| crystal | system | method | result |
|---|---|---|---|
| 2nd intermediate of Y-O scission in Y₂O₃ wet etching (etchant H₃PO₄, water solvent, cluster model Y(OH)₂(H₂O)-OY(OH)₂(H₂O)) | 3 further explicit waters, etchant at 1 mol/L, a path on which the metal first binds the new group; at this point: with the bond whole and a new group other than water on the metal | ωB97M-V/SMD//B3LYP-D4 | Wiberg bond index of the Y–O bond to the leaving group 0.46; intrinsic atomic orbital (IAO) charge on the Y center 1.39 e; IAO charge q(O) of the leaving atom -0.82 e |
| first intermediate (IM1) of the aqueous Y(OH)F(H₂O)-OY(OH)₂(H₂O) + H₃PO₄ reaction (Y–O cleavage, Y₂O₃ cluster model) | 3 further explicit waters, etchant at 1 mol/L, a path on which the metal first binds the new group; at this point: with the bond whole and a new group other than water on the metal | ωB97M-V/SMD//B3LYP-D4 | Wiberg bond index of the Y–O bond to the leaving group 0.46; intrinsic atomic orbital (IAO) charge on the Y center 1.47 e; IAO charge q(O) of the leaving atom -0.82 e |
| intermediate in the aqueous cleavage of the Y-O bond of Y(OH)F(H2O)-OY(OH)2(H2O) (a cluster model of Y2O3) by HF with H3O⁺ | 3 further explicit waters, etchant at 1 mol/L, its parts already together, a path on which the metal first binds the new group; at this point: with the bond whole and a new group other than water on the metal | ωB97M-V/SMD//B3LYP-D4 | Wiberg bond index of the Y–O bond to the leaving group 0.47; intrinsic atomic orbital (IAO) charge on the Y center 1.50 e; IAO charge q(O) of the leaving atom -0.81 e |
| first TS on the Y–O cleavage pathway for F⁻ attack on the Y₂O₃ model cluster Y(OH)₂(H₂O)-OY(OH)₂(H₂O) in aqueous solution | 3 further explicit waters, etchant at 1 mol/L, a path on which the metal first binds the new group; at this point: Y-F forms | ωB97M-V/SMD//B3LYP-D4 | Wiberg bond index of the Y–O bond to the leaving group 0.44; intrinsic atomic orbital (IAO) charge on the Y center 1.36 e; IAO charge q(O) of the leaving atom -0.84 e; WBI of the forming Y–F bond 0.13 |
| 2nd intermediate of Y-O scission in Y₂O₃ wet etching (etchant HF, water solvent, cluster model Y(OH)F(H₂O)-OY(OH)₂(H₂O)) | 3 further explicit waters, etchant at 1 mol/L, a path on which the metal first binds the new group; at this point: with the bond whole and a new group other than water on the metal | ωB97M-V/SMD//B3LYP-D4 | Wiberg bond index of the Y–O bond to the leaving group 0.20; intrinsic atomic orbital (IAO) charge on the Y center 1.48 e; IAO charge q(O) of the leaving atom -0.67 e |
| second intermediate in the aqueous cleavage of the Y-O bond of Y(OH)2(H2O)-OSi(OH)3 (a cluster model of a silicate of Y) by HF with H3O⁺ | 3 further explicit waters, etchant at 1 mol/L, its parts already together, a path on which the metal first binds the new group; at this point: with the bond whole and a new group other than water on the metal | ωB97M-V/SMD//B3LYP-D4 | Wiberg bond index of the Y–O bond to the leaving group 0.28; intrinsic atomic orbital (IAO) charge on the Y center 1.60 e; IAO charge q(O) of the leaving atom -0.87 e; WBI(Y–F, new bond) 0.67 |
| intermediate formed during Y–O scission of the Y₂O₃ model cluster Y(OH)F(H₂O)-OY(OH)₂(H₂O) by aqueous HCl | 3 further explicit waters, etchant at 1 mol/L, its parts already together, a path on which the metal first binds the new group; at this point: with the bond whole and a new group other than water on the metal | ωB97M-V/SMD//B3LYP-D4 | Wiberg bond index of the Y–O bond to the leaving group 0.46; intrinsic atomic orbital (IAO) charge on the Y center 1.37 e; IAO charge q(O) of the leaving atom -0.82 e; WBI(Y–Cl, new bond) 0.63 |
| first TS on the Y–O cleavage pathway for F⁻ attack on the Y₂O₃ model cluster Y(OH)F(H₂O)-OY(OH)₂(H₂O) in aqueous solution | 3 further explicit waters, etchant at 1 mol/L, a path on which the metal first binds the new group; at this point: Y-F forms | ωB97M-V/SMD//B3LYP-D4 | Wiberg bond index of the Y–O bond to the leaving group 0.51; intrinsic atomic orbital (IAO) charge on the Y center 1.54 e; IAO charge q(O) of the leaving atom -0.85 e; WBI of the forming Y–F bond 0.07 |